First-principles data

| compound | system | method | remark | result |
|---|---|---|---|---|
| pristine (100) surface of TiN | reaction [C4H4N]* + Mo(CO)6 → [C4H4N]Mo(CO)5* + CO at a full inhibitor layer of pyrrole (bound by pyrrole → C4H4N* + ½ H2; 3.9 per nm²), less one molecule per cell,, 1.78 nm² cell, gas at 10 Pa | transition-state theory on r2SCAN+rVV10 | not checked against measurements; from a constrained structure, not a true saddle; with estimated vibrations | log10 of the forward prefactor in s⁻¹ at 250 °C, with the adsorbed state as the initial state 13.1 |
| α-cristobalite SiO$_{2}$(101) slab terminated with NH$_{2}$ at 4.9 groups/nm² | reaction N-H* + HfCp(NMe2)3 → N-Hf(C5H5)(NMe2)2* + HNMe2 (HfCp(NMe2)3 = (cyclopentadienyl)tris(dimethylamido)hafnium), 1.63 nm² cell | HSE06-D3(BJ)//r2SCAN+rVV10 | r2SCAN+rVV10 missed its lab check on barriers; the slab has a lower form; the surface is metastable, as it has a lower form | activation barrier from the adsorbed state 0.58 eV; transition-state energy referenced to the reactants at infinite separation -0.37 eV |
| amorphous HfO$_{2}$ with 6.7 OH/nm² | (cyclopentadienyl)trimethoxohafnium adsorbed on a full inhibitor layer of butanethiol (bound by BuSH + OH* → C4H9S* + H2O; 3.3 per nm²), less one molecule per cell,, 1.19 nm² cell | r2SCAN+rVV10 | not checked against measurements; one patch of a glass that a learned potential made | molecular adsorption energy (negative if bound) -1.56 eV |
| bare Cu(111) | reaction Si(OH)(OtBu)3 → C12H27O4Si* + H* (by O-H scission; Si(OH)(OtBu)3 = tris(tert-butoxy)(hydroxy)silane) at a full inhibitor layer of butanethiol (bound by BuSH → C4H9S* + ½ H2; 6.1 per nm²), 1.48 nm² cell | rev-vdW-DF2//r2SCAN+rVV10 | not checked against measurements; a structure isn't fully relaxed; a surface atom is drawn up, over an unknown barrier; an inhibitor lifts off the surface, over an unknown barrier; from a constrained structure, not a true saddle; includes a rearrangement of the surface | transition-state energy referenced to the reactants at infinite separation 3.83 eV; activation barrier from the adsorbed state 4.35 eV; change in transition-state energy due to the inhibitor (inhibited − uninhibited, most favorable site on each) 3.80 eV |
| clean (110) surface of tungsten | reaction SiH3(NiPr2) → SiH2(NiPr2)* + H* (SiH3(NiPr2) = (diisopropylamino)silane) at a full inhibitor layer of aniline (bound by aniline → C6H6N* + ½ H2; 2.7 per nm²), less one molecule per cell,, 1.48 nm² cell, gas at 10 Pa | transition-state theory on optB88-vdW//r2SCAN+rVV10 | not checked against measurements; with estimated vibrations | log10 of the rate constant from the adsorbed state in s⁻¹ at 250 °C 11.5 |
| bare Ru(0001) | H2 adsorbed on a full inhibitor layer of methanethiol (bound by MeSH → CH3S* + ½ H2; 6.3 per nm²), 1.57 nm² cell | optB88-vdW//r2SCAN+rVV10 | r2SCAN+rVV10 missed its lab check on layers' densities and losses | molecular adsorption energy (negative if bound) 0.00 eV |
| O-MoOF$_{3}$* product of O-H* + MoOF$_{4}$ → O-MoOF$_{3}$* + HF on hydroxylated monoclinic ZrO$_{2}$($\bar{1}$11) with 4.5 bridging OH/nm² | reaction MoOF3* + H2 → MoHF3(OH)*, 1.33 nm² cell, gas at 10 Pa | transition-state theory on optB88-vdW//r2SCAN+rVV10 | not checked against measurements; includes a rearrangement of the surface; the product can fall back, so it assumes a further step that takes 1 s; with estimated vibrations | log10 of the net rate per site in s⁻¹ at 150 °C, ignoring competing reactions -15.9; log10 of the net rate per site in s⁻¹ at 250 °C, ignoring competing reactions -15.0; log10 of the net rate per site in s⁻¹ at 350 °C, ignoring competing reactions -14.5; log10 of the net rate per site in s⁻¹ at 450 °C, ignoring competing reactions -14.1 |
| amorphous MoO3 with 4.1 OH per nm² (a model of molybdenum's native oxide) | reaction O-H* + MoO2Cl2 → O-MoO2Cl* + HCl at a full inhibitor layer of bis(dimethylamino)dimethylsilane (bound by SiMe2(NMe2)2 + H* → SiC4H12N* + C2H7N; 2.0 per nm²), less one molecule per cell,, 1.46 nm² cell, gas at 10 Pa | transition-state theory on HSE06-D3(BJ)//r2SCAN+rVV10 | not checked against measurements; one patch of a glass that a learned potential made; with estimated vibrations | log10 of the net rate per site in s⁻¹ at 250 °C, ignoring competing reactions 1.8; log10 of the net rate per site in s⁻¹ at 400 °C, ignoring competing reactions 1.3; log10 of the net rate per site in s⁻¹ at 550 °C, ignoring competing reactions 1.0 |